Calculated properties

- In5P3As2 (space group Imm2): r2SCAN meta-GGA density 5.061 g/cm³, mean distance to the nearest neighbour 2.574 Å, lattice constant a 4.234 Å, lattice constant b 21.16 Å, lattice constant c 5.983 Å, mean distance from the In site to its 4 nearest neighbours 2.592 Å
- MgMn2Se2Te (space group Imm2): TM (remark: not the ground state; doubtful: it includes the strain energy of another functional's geometry) energy of formation -0.50 eV per atom
- CaVZnF6 (space group P312), fixed SrVZnF6 cell: HSE06 hybrid DFT largest spin moment on one atom 2.481 μB
- Zn2Cd2SeS2Te (space group Cm): HSE06 hybrid DFT density 5.059 g/cm³, mean distance to the nearest neighbour 2.469 Å, lattice constant a 15.45 Å, lattice constant b 4.163 Å, lattice constant c 7.230 Å, β of the conventional cell 117.9 °
- VMnGa (space group I4mm): RPA@r²SCAN energy of formation -0.25 eV per atom
- ScAlSe2O6F2 (space group Pm): r2SCAN meta-GGA (remark: without LO-TO splitting) top optical phonon 923 cm⁻¹
- Sc3AlN4 (space group Pm-3m), +3% biaxial strain in the (001) plane: rMS-RPBEl energy relative to the unstrained cell 23.25 meV/atom, mean in-plane stress, positive in tension 11.06 GPa
- KNO2 (space group Imm2): DFT-LDA energy of formation -1.20 eV per atom [measured: KNO2 (orthorhombic): formation enthalpy -369.82 kJ/mol, or -0.95823 eV/atom (298.15 K)]
- VPd2Au (space group Fmmm): HSE06 hybrid DFT energy of formation -0.46 eV per atom
- α-diplatinum silicide: r²SCAN+SOC density of states within about 0.2 eV of the Fermi level 0.253 states/eV per atom
- Li3ScBi2 (space group P-3m1): HSE06 hybrid DFT density of states within about 0.2 eV of the Fermi level 0.083 states/eV per atom
- PbIn4P4Se (space group R3m): RS-DDH+SOC theoretical band gap 0.77 eV
- Cu2CdSiSTe2Se (space group Cm), [100], [010] shear strain component = +3.6%: GW (G₀W₀@HSE06) theoretical smallest direct gap 1.273 eV
- Mg2LaZn3 (space group P6/mmm): DFT (PBEsol) (remark: without LO-TO splitting) top optical phonon 296 cm⁻¹
- alpha-zinc orthovanadate: N12 energy of formation -1.90 eV per atom
- barium digermanide (BaGe2) (space group P-3m1): r2SCAN meta-GGA density of states within about 0.2 eV of the Fermi level 0.095 states/eV per atom
- P2O2Se (space group I4/mmm): SevenNet-0 (machine-learned potential) volume 11.7 Å³ per atom
- AgAuCuVTe4 (space group P222): OFR2 mean electron mass 1.51 electron masses
- Ca2AgCd (space group Fm-3m): r2SCAN meta-GGA resistivity at 300 K 11.8 μΩ cm
- RbBrCl2 (space group R-3m): HSE06 hybrid DFT elastic Debye temperature 116.0 K
- Zr5CN4 (space group P-6m2): DFT (PBEsol) elastic constant C33 629.0 GPa, elastic constant C44 29.18 GPa, Poisson's ratio (Hill average) 0.330
- V4InGeN2 (space group P-6m2): PET-OMat-S (machine-learned potential) (remark: without LO-TO splitting) top optical phonon 584 cm⁻¹
- ordered In0.5Al1.5BP3 (space group P3m1): PET-OMat-S (machine-learned potential) volume 18.5 Å³ per atom
- BaSr2ZnSi2O8 (space group P-3m1), biaxial ε_∥ = -1.5%, (11-20) plane: r2SCAN meta-GGA volume 12.9 Å³ per atom
- C15 TiCo2, [001], [110] shear strain component = +5.4%: PET-MAD-S 1.6 (machine-learned potential) energy relative to the unstrained cell 12.14 meV/atom, shear stress 5.976 GPa
- FrLaS2 (space group P6_3/mmc): PET-MAD-S 1.6+D3(BJ) (machine-learned potential) elastic constant C44 15.89 GPa, Poisson's ratio (Hill average) 0.277, longitudinal speed of sound in a polycrystal 3.506 km/s, transverse speed of sound in a polycrystal 1.948 km/s, elastic Debye temperature 201.6 K
- Ir2CuZn (space group P4mm), +0.75% [100] uniaxial strain: HSE06 hybrid DFT (remark: without LO-TO splitting) top optical phonon 221 cm⁻¹
- rock-salt zirconium nitride, biaxial ε_∥ = +1.6%, (110) plane: PET-MAD-S 1.6 (machine-learned potential) energy relative to the unstrained cell 7.906 meV/atom, mean in-plane stress, positive in tension 6.381 GPa
- ordered Mg0.5Zn0.5Se (space group Cm): HSE06 hybrid DFT bulk modulus 55 GPa
- Al5P4As (space group I-4m2), at 3 GPa: r2SCAN meta-GGA lattice constant a 3.859 Å, lattice constant c 27.24 Å, density 2.732 g/cm³, mean distance to the nearest neighbour 2.356 Å, shortest distance from Al to its first shell of neighbours 2.350 Å, longest distance from Al to its first shell of neighbours 2.406 Å
- RbZnAs (space group P-6m2): PET-OMat-S (machine-learned potential) lowest optical phonon at the zone centre (negative if imaginary) 63.29 cm⁻¹, mean lattice thermal conductivity at 300 K 3.184 W/(m K), lattice thermal conductivity across the c axis at 300 K 4.037 W/(m K), lattice thermal conductivity along the c axis at 300 K 1.480 W/(m K), mean lattice thermal conductivity at 300 K with a single isotope of each element 3.240 W/(m K)
- Cd3STe2 (space group Imm2): DD-RSH-CAM theoretical band gap 1.63 eV